DFT results

r2SCAN+SOC run on Mg4In4Sn in I4/mmm finished: density of states within about 0.2 eV of the Fermi level = 0.406 states/eV per atom
GGA-PBEsol run on Ca3La2 in R-3m finished: density of states within about 0.2 eV of the Fermi level = 1.378 states/eV per atom, shear modulus (Hill average) = 10.29 GPa, Young's modulus (Hill average) = 26.62 GPa, elastic constant C11 = 40.82 GPa, elastic constant C12 = 17.37 GPa, elastic constant C13 = 7.81 GPa
HSE06 run on Ca2AlF8, (100) surface slab, thickness t ≈ 13 Å (ordered-cell indices), Mg substitution at the outermost Ca sites finished: density of states within about 0.2 eV of the Fermi level = 0.436 states/eV per atom
GGA-PBEsol run on FePd5 in Cmmm, no. 65 finished: density of states within about 0.2 eV of the Fermi level = 0.931 states/eV per atom, spin polarisation near the Fermi level = -34.36 %, shear modulus (Hill average) = 73.92 GPa, Young's modulus (Hill average) = 197.6 GPa, largest spin moment on one atom = 3.348 μB, Poisson's ratio (Hill average) = 0.336
GGA-PBEsol run on Ir2Ni5Ga in Fmmm, (110) surface, 6.3 Å film finished: density of states within about 0.2 eV of the Fermi level = 1.476 states/eV per atom, spin polarisation near the Fermi level = -19.33 %, largest spin moment on one atom = 0.514 μB
GGA-PBEsol run on HfCrSi(001) in Pnma, no. 62, 11.7 Å thick film finished: density of states within about 0.2 eV of the Fermi level = 0.701 states/eV per atom
r2SCAN+SOC run on BaLaZn2Si2 in P-3m1, (11-20) surface, 4.2 Å film finished: density of states within about 0.2 eV of the Fermi level = 0.800 states/eV per atom
HSEsol run on MgScNi(110) in P4/mmm, no. 123, 9.0 Å thick film finished: density of states within about 0.2 eV of the Fermi level = 0.556 states/eV per atom